DFT results

According to rev-vdW-DF2 on r2SCAN+rVV10 geometries, single In atom on free-standing graphene with a C monovacancy (remark: not checked against measurements) has a penetration barrier through the sheet from the landing site of 4.33 eV. At the transition-state theory on r2SCAN+rVV10 (no better than guessing on published processes) level, the initial uptake of tetrakis(dimethylamido)hafnium after the inhibitor acetylacetone (enol) (100 Pa; a full layer wherever it stays) on bare (001) face of TiSi2 in the C54 structure versus a-HfO2 with an areal OH density of 6.7 nm⁻² (precursor at 10 Pa) (remark: this method missed its lab check on sticking probabilities; first steps on ideal surfaces, not a film's selectivity; one patch of a glass that a learned potential made; the limits are for a further step that takes 1 s or no time; the slab has a lower form; this approach missed its lab check on selectivity; uptake on HfO2 may be too low) shows a lower limit of log10 of the uptake rate on TiSi2(001) over that on HfO2 at 150 °C of -11.3, a lower limit of log10 of the uptake rate on TiSi2(001) over that on HfO2 at 250 °C of -9.2, a lower limit of log10 of the uptake rate on TiSi2(001) over that on HfO2 at 350 °C of -7.8, an upper bound on log10(r_TiSi2(001)/r_HfO2) at 150 °C of -4.4, an upper bound on log10(r_TiSi2(001)/r_HfO2) at 250 °C of -1.0 and an upper bound on log10(r_TiSi2(001)/r_HfO2) at 350 °C of 1.0. At the r2SCAN+rVV10 level, methoxo(methyl)bis(methylcyclopentadienyl)hafnium adsorbed on a full inhibitor layer of aniline (bound by aniline → C6H6N* + ½ H2; 5.4 per nm²), less one molecule per cell, on bare Cu(111) (1.48 nm² cell) (remark: not checked against measurements) shows an adsorption energy for molecular (undissociated) adsorption, negative if favorable of -0.62 eV. According to RPBE-D3(0) on r2SCAN+rVV10 geometries, one He atom on free-standing graphene with a Stone-Wales defect (remark: r2SCAN+rVV10 missed its lab check on the few such cases measured) has an E(physisorbed system) − E(clean surface) − E(free adsorbate) of -0.028 eV. At the HISS level, an N DB with three Ga back bonds near the SiO2/GaN interfaces on the polar faces (1.0 Å into the GaN from interface 2, the N face, (000-1), of GaN against SiO2, total charge 0, reaction: N• + H2 → N-H + H) (remark: one path at one site in one model; the reactants have a lower arrangement; the products have a lower arrangement; not checked against measurements) shows a reaction energy of -0.63 eV. According to rev-vdW-DF2//r2SCAN+rVV10, bis(cyclopentadienyl)ruthenium adsorbed on a full inhibitor layer of (dimethylamino)trimethylsilane (bound by SiMe3(NMe2) + H* → SiC3H9* + C2H7N; 0.7 per nm²) on methylated amorphous SiO2 (a model of SiOCH), with 2.8 Si-CH3 and 1.4 OH per nm² (1.45 nm² cell) (remark: not checked against measurements; one patch of a glass that a learned potential made; the slab may have a lower form) has an adsorption energy for molecular (undissociated) adsorption, negative if favorable of -0.56 eV. At the r2SCAN ΔSCF on r2SCAN+rVV10 geometries level, a surface Co atom (bonded to 9 Co, and to Cl and Hf of the adsorbate; 0.1 Å above the adsorbate-free surface's top heavy atom; one of 2 alike) beside intact adsorbed HfCl4 on uncovered (0001) face of cobalt (coverage 1.19 per nm²) (remark: its lab check passed, but had no case like this; about the mean of a spin-split line) shows a XPS chemical shift of Co 2p3/2 from the substrate component of -0.12 eV, a ΔBE_initial(Co 2p3/2) vs. substrate peak of -0.13 eV and a screening component of the substrate-referenced cobalt 2p3/2 binding-energy shift of 0.01 eV. At the ωB97M-V/SMD//B3LYP-D4 with no outer waters level, [Y(SO4)(H2O)7]⁺(aq) (square antiprismatic, singlet, ligand bound by 1 sulfuryl O; ligand, in any protonation state: sulfate) shows a Wiberg bond order from Y to the ligand's sulfuryl O of 0.45, a lowest Y–OH2 Wiberg bond index of 0.29 and a largest Y–water Wiberg bond order of 0.33. At the HSE06 ΔSCF on r2SCAN geometries level, an O atom (neighbours Ga at 1.81 Å (which has 4 O), Ga at 1.86 Å (4 O), In at 2.23 Å (6 O); 2.62 Å from the defect) at an O vacancy (charge +2; the missing O was bonded to 1 In, 1 Ga and 2 Zn; nearest metals Zn at 1.9 Å, Ga at 2.1 Å, Zn at 2.5 Å, In at 3.0 Å and Ga at 3.1 Å) in amorphous InGaZnO4 (remark: not checked against measurements; a learned potential made the glass; without the cell's charged background, about 0.2 eV higher per unit of positive charge) shows a XPS chemical shift ΔE_b of the O 1s level relative to its mean in the defect-free film of 0.59 eV. According to r2SCAN+rVV10, the etch step (*Ge)3GeH + NH3(g) → (*Ge)2GeH(NH2) + *GeH (NH3 breaking the Ge-Ge back bond) on Ge(111) surface with each topmost Ge atom bonded to one H atom (1.25 nm² cell) has a Ge-N distance at the transition state (a bond that the reaction forms) of 1.90 Å, a Ge-H distance at the transition state (a bond that the reaction forms) of 1.64 Å, a scissile N–H bond length in the transition structure of 1.48 Å, a scissile Ge–Ge bond length in the transition-state geometry of 3.54 Å and a lower limit on the imaginary-mode frequency ν_i at the saddle point of 669 cm⁻¹. According to r2SCAN, an O atom (bonded to 4 Zn; 3.24 Å from the defect) at an O vacancy (charge 0; the missing O was bonded to 1 Ga and 2 Zn; nearest metals Ga at 1.5 Å, Zn at 1.7 Å, Zn at 1.7 Å, Zn at 3.4 Å and Zn at 3.4 Å) in In-Ga-Zn oxide (amorphous, 1:1:4 metal atomic ratio) (remark: such values missed their lab check; a learned potential made the glass) has a C_Q(¹⁷O) of 1.44 MHz and a quadrupolar asymmetry of 0.36. At the RPBE//r2SCAN+rVV10 level, Si(110), with one H on each top Si atom, after replacing 0.8 H per nm² by Cl (1.25 nm² cell) (remark: r2SCAN+rVV10 missed its lab check on level shifts) shows a shift of the vacuum level from the unmodified surface, relative to the potential deep in the slab of 0.16 eV.